Formula & Space group & System & Functional & Adsorption energy of O by r2SCAN [eV] & Adsorption energy of C by r2SCAN [eV] & Adsorption energy of C less that of O by r2SCAN [eV] \\
\hline
Hf6Ni16Si7 & Fm-3m & (110) surface & r²SCAN & -3.05 & 1.12 & 4.18 \\